HSE06 hybrid DFT predicts that Co replacing Hf (CoHf) in ordered Hf0.5Zr0.5O2 (space group Pc) (polar orthorhombic phase, Hf and Zr in alternate (001) planes, charge -3, spin 1, about C1 symmetry, nucleus: O with 1 Hf at 2.08 Å, 2 Zr at 2.11 to 2.17 Å and 1 Co at 2.35 Å, 2.35 Å from the atom with the most spin) has an atomic p spin population ρp (PAW sphere) of 0.013 electrons.